formula	space group	method	field gradient Vzz (Al) [×10²¹ V/m²]	field gradient's asymmetry (Al)	quadrupole coupling size (Al) [MHz]	highest NQR line (Al) [MHz]	field gradient Vzz (C) [×10²¹ V/m²]	field gradient's asymmetry (C)
Nb3AlC	Cmcm	r²SCAN	-1.66	0.91	5.87	1.57	-0.36	0.69